First-principles data

crystal, symmetry, method, result
Cr2AsN, Pmmn, r2SCAN meta-GGA, Pugh ratio (K/G) 1.51; longitudinal wave speed cL 6.64 km s⁻¹; transverse speed of sound 3.94 km s⁻¹; vm 4.36 km s⁻¹; Debye characteristic temperature 562 K; theoretical minimum κL 1.5 W/(m K)
Hf2MoPt, Fm-3m, r2SCAN meta-GGA, reflectance at a wavelength of 450 nm 47 %; reflectance at a wavelength of 550 nm 52 %; reflectance at a wavelength of 633 nm 58 %; reflectance at a wavelength of 650 nm 58 %
ZrAuSn2, P4/nmm, r2SCAN meta-GGA, volume-normalised absorption cross-section of a small spherical particle in water over 400–700 nm 12 μm²/μm³; volume-normalised absorption cross-section of a small spherical particle in water over 700–1350 nm 4.2 μm²/μm³
Ca2Ir4GeP3, P-4m2, r2SCAN meta-GGA, average Bader volume per Ca atom 12.2 Å3; average Bader volume per Ir atom 20.3 Å3; average Bader volume per Ge atom 13.4 Å3; average Bader volume per P atom 15.1 Å3